Calculated properties

HSE06 hybrid DFT predicts that O_{i} in 4H-SiC (charge-state-specific ground-state geometry) (remark: not checked against measurements) has a defect level E(+1/0) − Ev, hydrostatic strain with ΔV/V₀ = -1.5% of 0.427 eV, a defect level E(+1/0) − Ev, hydrostatic strain with ΔV/V₀ = +1.5% of 0.432 eV, an ε(+1/0) − E_VBM at +2% biaxial (001) strain of 0.731 eV, a Fermi level above EV at which the stable charge state changes between +1 and 0, for the lowest-energy defect orientation at -1% strain under uniaxial stress along [100] of 0.366 eV and a Fermi level above EV at which the stable charge state changes between +1 and 0, for the lowest-energy defect orientation at +1% strain under uniaxial stress along [100] of 0.519 eV.
HSE06 hybrid DFT gives Pb_{Hf} in monoclinic HfO2 (charge-state-specific ground-state geometry) (remark: the supercell may bias an open shell's anisotropy; not checked against measurements) a defect level E(+1/0) − Ev, hydrostatic strain with ΔV/V₀ = -1.5% of 0.236 eV, a defect level E(+1/0) − Ev, hydrostatic strain with ΔV/V₀ = +1.5% of 0.266 eV, an ε(+1/0) − E_VBM at -2% biaxial (001) strain of 0.268 eV, an ε(+1/0) − E_VBM at +2% biaxial (001) strain of 0.284 eV, a thermodynamic transition level ε(+1/0) relative to the valence band maximum, uniaxial stress along [100] giving -1% strain of 0.258 eV and a thermodynamic transition level ε(+1/0) relative to the valence band maximum, uniaxial stress along [100] giving +1% strain of 0.244 eV.